Calculated properties

Calculations on Rb4SeTe [P4/mmm] with LDA yield a formation enthalpy of -1.06 eV per atom.
Calculations on Cs2Rb6SeTe3 [Fmm2] with SevenNet-0 (machine-learned potential) yield a formation enthalpy of -1.05 eV per atom.
Calculations on InPS3 [C2/m] with r2SCAN+D3(BJ) yield a formation enthalpy of -0.32 eV per atom.
With HSE06, we obtain for MoNb8W [P-1] a formation enthalpy of -0.04 eV per atom.
Calculations on BaAl2Te4 [Cccm] with AM05 (remark: doubtful: it includes the strain energy of another functional's geometry) yield a formation enthalpy of -0.85 eV per atom.
With r²SCAN, we obtain for Al2Li2S3Se [C2] a formation enthalpy of -1.43 eV per atom.
With PET-MAD-S 1.6 (machine-learned potential), we obtain for Ca2Zn4Si3Ge [Amm2] a formation enthalpy of -0.35 eV per atom.
With r2SCAN+D3(BJ)-ATM, we obtain for indium niobate [Pnc2] a formation enthalpy of -2.51 eV per atom.